DFT-r2SCAN predicts that AuO (P2_1/c, no. 14) has a crystal density of 11.99 g/cm3, an energy relative to competing phases of 11 meV per atom and a cohesive energy E_c of 3.24 eV/atom.

r2SCAN+rVV10 gives chalcopyrite CuAlSe2 a crystal density of 4.83 g/cm3, an energy relative to competing phases of -35 meV per atom and a cohesive energy E_c of 4.06 eV/atom. Experimentally, CuAlSe2 (I-42d) has a density of 4.69 g/cm³ (chalcopyrite, 298 K).

r2SCAN+rVV10 predicts that PdBi4 (P4/mmm) has a crystal density of 11.03 g/cm3, an energy relative to competing phases of 57 meV per atom, a cohesive energy E_c of 3.00 eV/atom and a DOS(E_F) of 0.37 per eV per atom.

r2SCAN+rVV10 predicts that CsKAl2O4 (Pbca, no. 61) has a crystal density of 3.90 g/cm3, an energy relative to competing phases of 19 meV per atom and a cohesive energy E_c of 5.40 eV/atom.

DFT-r2SCAN predicts that BaAu (Cmcm) has a crystal density of 8.23 g/cm3, an energy relative to competing phases of -28 meV per atom, a cohesive energy E_c of 3.52 eV/atom and a DOS(E_F) of 0.74 per eV per atom.

DFT-r2SCAN gives Li6TaTe4I3 (R3, no. 146) a crystal density of 4.05 g/cm3, an energy relative to competing phases of 51 meV per atom and a cohesive energy E_c of 3.19 eV/atom.

DFT-r2SCAN predicts that Hf3BN2 (Immm, no. 71) has a crystal density of 12.88 g/cm3, an energy relative to competing phases of 10 meV per atom, a cohesive energy E_c of 7.38 eV/atom and a DOS(E_F) of 0.21 per eV per atom.

r2SCAN+rVV10 gives Ge2O3Se (C2) a crystal density of 4.13 g/cm3, an energy relative to competing phases of 155 meV per atom and a cohesive energy E_c of 4.55 eV/atom.

r2SCAN+rVV10 predicts that MgSnAsP (I2_12_12_1, no. 24) has a crystal density of 3.97 g/cm3, an energy relative to competing phases of 3 meV per atom and a cohesive energy E_c of 3.37 eV/atom.

DFT-r2SCAN gives La4TiV4O15 (C2/c, no. 15) a crystal density of 6.01 g/cm3, an energy relative to competing phases of 34 meV per atom and a cohesive energy E_c of 6.67 eV/atom.

r2SCAN+rVV10 predicts that Sb2Te2Se (P-3m1) has a crystal density of 6.09 g/cm3, an energy relative to competing phases of -9 meV per atom and a cohesive energy E_c of 2.83 eV/atom.

r2SCAN+rVV10 gives NaAu (P63/mmc) a crystal density of 7.42 g/cm3, an energy relative to competing phases of 74 meV per atom, a cohesive energy E_c of 2.70 eV/atom and a DOS(E_F) of 0.27 per eV per atom.

DFT-r2SCAN gives Sr3IrO6 (P2_1/c, no. 14) a crystal density of 6.23 g/cm3, an energy relative to competing phases of 14 meV per atom and a cohesive energy E_c of 5.25 eV/atom.

r2SCAN+U gives VMoO5F (P31m, no. 157) a crystal density of 3.47 g/cm3 and an energy relative to competing phases of 41 meV per atom.

DFT-r2SCAN predicts that Cu2Si2As3P (Cmm2, no. 35) has a crystal density of 4.69 g/cm3, an energy relative to competing phases of 19 meV per atom, a cohesive energy E_c of 3.75 eV/atom and a DOS(E_F) of 0.32 per eV per atom.

r2SCAN+U gives TlPb3Cu2GaSiO8 (P-1) a crystal density of 7.02 g/cm3 and an energy relative to competing phases of 60 meV per atom.